Simulation summary

monoclinic Ga2O3, point defect Sc_Ga, octahedral Ga site, neutral charge state / r2SCAN / on-site force constant of Sc (softest direction) 14.5 eV/Å² / on-site force constant of Sc (intermediate direction) 19.7 eV/Å² / on-site force constant of Sc (stiffest direction) 21.3 eV/Å²
H-passivated Ge(111), neutral Sb atom on Ge's site, 1.25 nm² slab cell / rev-vdW-DF2//r²SCAN+rVV10 (remark: r2SCAN+rVV10 missed its lab check) / segregation energy from the eighth atomic layer to the top atomic layer (negative if favourable) 0.37 eV / segregation energy from the eighth atomic layer to the second atomic layer (negative if favourable) 0.15 eV / segregation energy from the eighth atomic layer to the third atomic layer (negative if favourable) 0.02 eV / segregation energy from the eighth atomic layer to the fourth atomic layer (negative if favourable) 0.03 eV / segregation energy from the eighth atomic layer to the top atomic layer, with that site's H gone to the gas as ½ H2 (negative if favourable) -1.08 eV
clean α-Al2O3(0001) surface, C atom (bonded to 3 H and N; one of 8 alike) of intact adsorbed Zr(NMe2)4, surface concentration Γ = 0.73 nm⁻² / r²SCAN+rVV10 / shortest bond length C-H 1.09 Å / longest bond length C-H 1.10 Å / bond length C-N 1.45 Å / height above the adsorbate-free surface's top heavy atom 4.6 Å
Cu solute atom at the Σ3 (112) symmetric tilt grain boundary about [1-10] in fcc Al, 1 solute atom per 0.78 nm² / r2SCAN (remark: only its sign was checked against measurements) / Rice-Wang change in the work of separation per solute atom (negative if embrittling) (solute at its most stable site on either fracture surface) 0.19 eV / change in the work of separation per area (solute at its most stable site on either fracture surface) 0.04 J/m²
amorphous multicomponent oxide with In, Ga and Zn cations in a mole ratio of 2:1:2, O atom (of a hydroxyl; neighbours Ga at 1.88 Å (which has 4 O), Zn at 2.03 Å (4 O), Zn at 2.14 Å (6 O); H at 1.020 Å; 1.02 Å from the defect) at interstitial H (charge +1; as a hydroxyl; nearest metals Ga at 2.3 Å, Ga at 2.3 Å, Zn at 2.7 Å, In at 2.8 Å and Zn at 3.0 Å) / r²SCAN with a full core hole (remark: such values missed their lab check; a learned potential made the glass) / shift of the onset of the O K-edge absorption (relative to the same atom without the defect) 1.19 eV / shift of the centroid of the O K-edge absorption (relative to the same atom without the defect) 1.20 eV
IrAl [Pm-3m], slip by [001] on (110), under 3% compressive strain along the plane's normal, counting the work against that constant stress / r2SCAN (remark: not checked against measurements) / unstable stacking fault energy (relaxed only along the normal) 2533 mJ/m² / fraction of the slip at the energy's maximum (relaxed only along the normal) 0.5 / greatest restoring stress (relaxed only along the normal) 26.23 GPa
elementary step CCC* + * → C2* + C* on Ir(111) / harmonic transition-state theory on r²SCAN+rVV10//rev-vdW-DF2 (remark: the same calculation in rev-vdW-DF2 missed its lab check on barriers) / log10 of the forward rate constant in s⁻¹ (200 °C) 2.5 / log10 of the forward rate constant in s⁻¹ (300 °C) 4.4 / log10 of the forward rate constant in s⁻¹ (400 °C) 5.7 / log10 of the backward rate constant in s⁻¹ (300 °C, per site at unit coverages) -0.8
Sb_2 on α-cristobalite SiO2(101) with 4.9 F/nm², not reacted with the substrate / rev-vdW-DF2 (remark: the same calculation in r2SCAN+rVV10 missed its lab check) / energy of the heaped or upright form less the flat-lying form 0.05 eV
HCl molecule adsorbed on an amorphous Si2N2O surface bearing 1.7 NH2, 3.4 OH and 3.4 NH per square nanometer, coverage 0.85 per nm², reacted: split into Cl (unbound) and H (on N), 1 Cl-H bond opened / RPBE-D3//r²SCAN+rVV10 (remark: not checked against measurements; one small patch, and a learned potential made the glass; the surface is metastable, as it has a lower form; other products may be lower) / reactive adsorption energy from the gas (negative if exothermic) -0.98 eV
InGaZnO4 in the amorphous phase, Ga atom (bonded to 5 O; 3.55 Å from the defect) at interstitial H (charge -1; as H on metal; nearest metals In at 1.8 Å, In at 1.8 Å, Ga at 2.7 Å, Ga at 3.1 Å and In at 3.2 Å) / LAK on r²SCAN geometries (remark: such values missed their lab check; a learned potential made the glass; usually not the lowest form at this charge) / quadrupole coupling C_Q of ⁷¹Ga -9.5 MHz
Si4O5N2 glass, one Ne atom, most stable site in a single supercell, center 2.79 Å from the nearest unperturbed host atom, shortest guest–host distance d(Ne–O) = 2.82 Å / PBE0-D3(BJ) on r²SCAN+rVV10 geometries (remark: not checked against measurements; a learned potential made the glass) / solution energy (from the free gas, negative if bound) -0.04 eV
initially clean NiSi(010) (Pnma setting, b the shortest axis) after adsorption of 7.1 Cl/nm², reaction 1/2 Cl2(g) → Cl(surface), lateral cell area of 1.13 nm² / r²SCAN+rVV10 (remark: not checked against measurements; a rebuilt layer, which a real surface needn't reach; the starting surface has a lower form) / mean reaction energy (from zero up to this coverage) -2.23 eV / mean reaction energy (from 3.5 per nm² up to this coverage) -1.98 eV
free-standing (-111) slab of monoclinic (P21/c) HfO2 with 5 cation layers, exchange of one O for 2 F on both faces, 1 per face per 44 Å² cell / r²SCAN+rVV10 (remark: not checked against measurements) / effective coordination number in cation layer 1 (counted from the surface, mean of both faces) 6.3 / effective coordination number in cation layer 2 (counted from the surface, mean of both faces) 6.8 / effective coordination number in cation layer 3 (counted from the surface, mean of both faces) 6.7
gaseous AlH(NiPr2), name: (diisopropylamido)hydridoaluminium / binary-encounter-Bethe (BEB) theory on Hartree-Fock orbitals with an ωB97M-V threshold (remark: not checked against measurements) / total electron-impact ionization cross section at 50 eV 20.5 Å² / total electron-impact ionization cross section at 70 eV 21.5 Å² / total electron-impact ionization cross section at 100 eV 20.8 Å² / total electron-impact ionization cross section at 200 eV 16.2 Å² / total electron-impact ionization cross section at 500 eV 9.41 Å² / total electron-impact ionization cross section at 1000 eV 5.67 Å²
Nb2AlC MAX phase [P63/mmc, no. 194], (10-11) single crystal, in-plane transport perpendicular to [-12-10], fully diffuse surface scattering (p = 0) / r²SCAN + a Boltzmann size-effect model (remark: not checked against measurements; its bulk resistivity comes from a calculation that missed its lab check) / square-wire resistivity at 295 K (5 nm wide) 151 μΩ cm / square-wire resistivity at 295 K (10 nm wide) 104 μΩ cm / square-wire resistivity at 295 K (20 nm wide) 80.2 μΩ cm
F + Lu system (two neutral atoms in free space), energies in the center-of-mass system, collision at zero impact parameter, lowest state found / scalar-relativistic CCSD(T) (remark: not checked against measurements) / distance of closest approach (at 1000 eV) 0.4878 Å / distance of closest approach (at 3000 eV) 0.334 Å
pristine Mo(110), pentakis(dimethylamido)tantalum adsorbed, lateral cell area: 1.12 nm² / r²SCAN+rVV10 (remark: the adsorbed molecule has a nearly broken bond) / change in the cell's dipole moment on adsorption (positive if its positive end points outward) 1.01 e Å / change in work function on adsorption -1.69 eV / zero-point correction to the adsorption energy -0.10 eV / harmonic entropy of adsorption (250 °C, 1 bar) -277 J/(mol K)
ullmannite NiSbS, crystal structure from r2SCAN / LAK + Boltzmann transport with a constant mean free path (remark: not checked against measurements) / transverse orbital magnetoresistance Δρ/ρ (averaged over three axes, with field times mean free path at 100 T nm) 0.94 % / transverse orbital magnetoresistance Δρ/ρ (averaged over three axes, with field times mean free path at 1000 T nm) 56 % / longitudinal orbital magnetoresistance Δρ/ρ (averaged over three axes, with field times mean free path at 100 T nm) 0.32 % / longitudinal orbital magnetoresistance Δρ/ρ (averaged over three axes, with field times mean free path at 1000 T nm) 11 %
wurtzite polymorph of AlN, ε = -2% (biaxial), (0001) film, collective wurtzite-to-wurtzite inversion via the layered-hexagonal geometry / PBEsol (remark: the same calculation in r2SCAN+rVV10 missed its lab check; real films switch at far lower fields) / intrinsic coercive field from the path's steepest slope (forward) 45.3 MV/cm / intrinsic coercive field from the path's steepest slope (backward) 45.4 MV/cm
amorphous multicomponent oxide with In, Ga and Zn cations in a mole ratio of 1:2:1, O atom (neighbours Zn at 1.93 Å (which has 4 O), Ga at 1.99 Å (5 O), In at 2.15 Å (5 O), In at 2.21 Å (4 O); 3.57 Å from the defect) at an O vacancy holding one H (charge 0; as H on metal; the missing O was bonded to 1 In and 2 Ga; nearest metals Ga at 1.9 Å, In at 2.6 Å, Ga at 2.7 Å, In at 3.0 Å and In at 3.6 Å) / LAK on r²SCAN geometries (remark: not checked against measurements; a learned potential made the glass; this form is never the stable one in HSE06) / isotropic ¹⁷O hyperfine coupling -56.8 MHz / principal ¹⁷O hyperfine value (smallest in size) -46.6 MHz / principal ¹⁷O hyperfine value (middle in size) -46.7 MHz / principal ¹⁷O hyperfine value (largest in size) -77.1 MHz
surface-bound SiHI2 on (10-11)-oriented hexagonal MoSi2 with silicon termination / rev-vdW-DF2 (remark: the surface itself rearranges; an adsorbate has partly split; some starts fell apart, so it may be short-lived) / net Bader charge on the adsorbate -0.38 e / work function change on adsorption (one adsorbate per 1.07 nm²) -0.23 eV / highest harmonic wavenumber of the adsorbate 2020 cm-1
monolayer GeSe (SnS type), biaxial strain ε = -4%, zero polar displacement, lattice fixed to that of the polar phase / LDA (remark: not checked against measurements) / energy relative to the polar form 1.61 meV per 4-atom cell
gaseous RuBr⁻, quintet, anion of: ruthenium monobromide / B2GP-PLYP-D3(BJ)//ωB97X-D3(BJ) (remark: the triplet is spin-contaminated, so the true gap may differ much) / electronic energy of the triplet relative to the quintet 0.37 eV
freestanding (111)-oriented ZrO2 thin film 8 cation layers thick, cut from the ferroelectric orthorhombic Pca2_1 phase, polarization along c, per 46 Å² cell: 4 H2O on each side, 1 H⁺ removed from the positive side and added to the negative side / r²SCAN+rVV10 (remark: not checked against measurements) / spacing between cation layers 1 and 2 (counted from the polarization's positive face) 2.948 Å / spacing between cation layers 2 and 3 (counted from the polarization's positive face) 2.957 Å / spacing between cation layers 3 and 4 (counted from the polarization's positive face) 2.963 Å / spacing between cation layers 4 and 5 (counted from the polarization's positive face) 2.965 Å / spacing between cation layers 5 and 6 (counted from the polarization's positive face) 2.967 Å / spacing between cation layers 6 and 7 (counted from the polarization's positive face) 2.965 Å